We ran r²SCAN on the 155Gd Mössbauer spectrum of orthorhombic Gd2CsF7 (space group Cmmm) and found that its isomer shift against a source in SmPd3 (Gd) is 0.59 mm/s, its quadrupole coupling (Gd) is 2.98 mm/s, its field gradient Vzz (Gd) is 6.77 ×10²¹ V/m² and its field gradient's asymmetry (Gd) is 0.41. We ran r²SCAN on the 155Gd Mössbauer spectrum of monoclinic MoGdBa2O6 (space group C2/m) and found that its isomer shift against a source in SmPd3 (Gd) is 0.46 mm/s. When the 155Gd Mössbauer spectrum of GdCoAl5 (space group P4/mmm) is calculated with r²SCAN, the isomer shift against a source in SmPd3 (Gd) is 0.44 mm/s, the quadrupole coupling (Gd) is -0.15 mm/s, the field gradient Vzz (Gd) is -0.34 ×10²¹ V/m² and the field gradient's asymmetry (Gd) is 0.93. We ran r²SCAN on the 155Gd Mössbauer spectrum of orthorhombic Pd2ThGd (space group Amm2) and found that its isomer shift against a source in SmPd3 (Gd) is 0.13 mm/s, its quadrupole coupling (Gd) is -1.70 mm/s, its field gradient Vzz (Gd) is -3.85 ×10²¹ V/m² and its field gradient's asymmetry (Gd) is 0.07. When the 155Gd Mössbauer spectrum of hexagonal In3Au2RhGd3 (space group P-62m) is calculated with r²SCAN, the isomer shift against a source in SmPd3 (Gd) is 0.38 mm/s. When the 155Gd Mössbauer spectrum of orthorhombic Ag3Gd2CsSe5 (space group Cmcm) is calculated with r2SCAN+rVV10, the isomer shift against a source in SmPd3 (Gd) is 0.56 mm/s, the quadrupole coupling (Gd) is -2.07 mm/s, the field gradient Vzz (Gd) is -4.69 ×10²¹ V/m² and the field gradient's asymmetry (Gd) is 0.94. When the 155Gd Mössbauer spectrum of trigonal Nb2GdK2RbO8 (space group P-3m1) is calculated with r²SCAN, the isomer shift against a source in SmPd3 (Gd) is 0.50 mm/s, the quadrupole coupling (Gd) is -3.10 mm/s, the field gradient Vzz (Gd) is -7.04 ×10²¹ V/m² and the field gradient's asymmetry (Gd) is 0.00. When the 155Gd Mössbauer spectrum of trigonal YGdCF2 (space group P3m1) is calculated with r²SCAN, the isomer shift against a source in SmPd3 (Gd) is 0.46 mm/s, the quadrupole coupling (Gd) is 2.64 mm/s, the field gradient Vzz (Gd) is 6.01 ×10²¹ V/m² and the field gradient's asymmetry (Gd) is 0.01. When the 155Gd Mössbauer spectrum of trigonal CsGd(SO4)2 (cesium gadolinium sulfate) (space group P-3) is calculated with r²SCAN, the isomer shift against a source in SmPd3 (Gd) is 0.57 mm/s, the quadrupole coupling (Gd) is -1.86 mm/s, the field gradient Vzz (Gd) is -4.23 ×10²¹ V/m² and the field gradient's asymmetry (Gd) is 0.00. We ran r2SCAN+rVV10 on the 155Gd Mössbauer spectrum of trigonal Gd2SiBr2 (space group P-3m1) and found that its isomer shift against a source in SmPd3 (Gd) is 0.52 mm/s, its quadrupole coupling (Gd) is 0.84 mm/s, its field gradient Vzz (Gd) is 1.91 ×10²¹ V/m² and its field gradient's asymmetry (Gd) is 0.13. We ran r2SCAN+rVV10 on the 155Gd Mössbauer spectrum of SrGdAgSe2S (space group Cmcm) and found that its isomer shift against a source in SmPd3 (Gd) is 0.56 mm/s, its quadrupole coupling (Gd) is 1.96 mm/s, its field gradient Vzz (Gd) is 4.46 ×10²¹ V/m² and its field gradient's asymmetry (Gd) is 0.31. When the 155Gd Mössbauer spectrum of cubic SnPdGdLi (space group F-43m) is calculated with r²SCAN, the isomer shift against a source in SmPd3 (Gd) is 0.38 mm/s, the quadrupole coupling (Gd) is -0.07 mm/s, the field gradient Vzz (Gd) is -0.166 ×10²¹ V/m² and the field gradient's asymmetry (Gd) is 0.00. When the 155Gd Mössbauer spectrum of cubic AgCu4Gd (space group F-43m) is calculated with r²SCAN, the isomer shift against a source in SmPd3 (Gd) is 0.25 mm/s and the quadrupole coupling (Gd) is -0.08 mm/s. We ran r²SCAN on the 155Gd Mössbauer spectrum of monoclinic BeGdCsF6 (space group P21/m) and found that its isomer shift against a source in SmPd3 (Gd) is 0.62 mm/s, its quadrupole coupling (Gd) is 3.28 mm/s, its field gradient Vzz (Gd) is 7.45 ×10²¹ V/m² and its field gradient's asymmetry (Gd) is 0.84. We ran r2SCAN+rVV10 on the 155Gd Mössbauer spectrum of GdPSe3S (space group P-1) and found that its isomer shift against a source in SmPd3 (Gd) is 0.56 mm/s, its quadrupole coupling (Gd) is -3.58 mm/s, its field gradient Vzz (Gd) is -8.14 ×10²¹ V/m² and its field gradient's asymmetry (Gd) is 0.46. When the 155Gd Mössbauer spectrum of rhombohedral Zn17Gd2 (space group R-3m) is calculated with r²SCAN, the isomer shift against a source in SmPd3 (Gd) is 0.60 mm/s, the quadrupole coupling (Gd) is -0.42 mm/s, the field gradient Vzz (Gd) is -0.96 ×10²¹ V/m² and the field gradient's asymmetry (Gd) is 0.14.